Simulation summary

A 2D sheet of monoclinic ordered Zr₀.₅Ti₀.₅Te₂ (C2/m, #12) (N = 2 layers) was studied in rev-vdW-DF2 (remark: doubtful: two programs disagree under rev-vdW-DF2), where its energy of cleavage equals 0.42 J/m^2. Within HISS, monoclinic Cu₂LaMgSi₂ (C2/m, #12) is found to have a density of electronic states g(E) within roughly 0.4 eV on either side of the Fermi level of 0.283 states/eV per atom.